{"formula": "hydrogen interstitial near the heterointerface of an amorphous Al2O3 film on amorphous InGaZn4O7", "case": "amorphous Al2O3 layer, 1.5 Å away from interface 2, bonded to 1 oxygen when the charge is +1 and to 2 indium when it is -1", "xc": "HSE06", "remark": "one site in one model; shallow levels aren't counted", "thermodynamically stable charge state for all Fermi levels in the gap of amorphous InGaZn4O7 [e]": 1}